DFT results

According to HSE06, CsCuSe (#63) has an effective mass of electrons of 0.39 m_e.

According to r2SCAN, Cd2HgSTe2 (#8) has a volume per atom of 32 Å³/atom.

At the PBEsol level, BeHgS2 (#122) (remark: without LO-TO splitting) shows an ω_max(Γ) of 536 1/cm.

According to GW (G0W0@HSE06), KTlSSe (#24) has a calculated minimum direct band gap of 2.083 eV.